Calculated properties

Q: What does r2SCAN give for Tl4CaO3 [C2/m]?
A: The total magnetic moment per atom is 0.00 Bohr magnetons per atom.

Task: estimate the HSE06+D3 result for gallium selenide [Pnnm].
Answer: total magnetic moment per atom 0.00 Bohr magnetons per atom